Computed values

HSE06 run on Fr2NaAlCl6 (Fm-3m), Na-site Pb, 1 in 4 finished: substitution energy = 4.20 eV
MACE-MPA-0 (machine-learned potential) run on PdIn2 (I4/mcm), (100) surface, 9.8 Å film finished: surface energy = 0.76 J/m2
LDA run on RbAu3Si (R3m), (11-20)-oriented surface, 6.8 Å film finished: computed smallest direct gap = 0.554 eV
HSE06 run on AgSnInSe3 (Cmcm) finished: energy of formation = -0.42 eV/atom
HSE06 run on ZnGaBi (F-43m), neutral H interstitial, 24-atom cell finished: computed gap between filled and empty levels = 0.000 eV
HISS run on CdHgZnSe3 (Cm), (010)-oriented surface, 8.4 Å film finished: computed band gap = 2.34 eV
HSE12 run on LaCoNiP2 (I-4m2) finished: computed band gap = 0.00 eV
DSH+SOC run on La2Zr2GeO9 (C2/m) finished: computed widest gap near the Fermi level = 6.776 eV, computed gap between filled and empty levels = 6.776 eV
PBEsol+DMFT run on Hf2Ta3V2C7 (R3m) finished: largest lasting moment of a d shell in the paramagnet = 0.229 μB, largest instantaneous moment of a d shell = 1.780 μB
PBEsol run on Zr2ZnIn, (100) slab, about 11 Å thick ({110} on the underlying tetragonal axes), with Sn for the outermost In finished: mean distance to the nearest neighbour = 2.959 Å, height between the outermost atoms = 8.958 Å, distance from a replaced site to the nearest atom of the rest of the film = 2.990 Å
PBEsol run on Mn2Co3CuNi2 (Fmmm) finished: net moment = 1.01 μB/atom
r2SCAN+rVV10 run on CaZnPH (P63mc), (11-20) surface, 9.9 Å film finished: ionization energy = 4.26 eV
r2SCAN run on Hg4ZnSe4Te (Imm2), (100)-oriented surface, 8.6 Å film finished: ionization energy = 5.51 eV
r2SCAN+D3(BJ)-ATM+SOC run on Pt4S5Te3 (Pm), 2D form, 1 layer (remark: doubtful) finished: electron affinity = 4.34 eV
PBEsol run on CaSc2Zn9 (C2/m) finished: density of states within about 0.4 eV of the Fermi level = 0.592 states/eV per atom
PBEsol run on SiO2 (C2), Si-site C (site 1 of 4), 5% C finished: lattice constant a = 7.488 Å, lattice constant b = 11.79 Å, lattice constant c = 4.870 Å, mean distance from the doped site to its 4 nearest neighbours = 1.387 Å, change in volume per atom = -4.225 %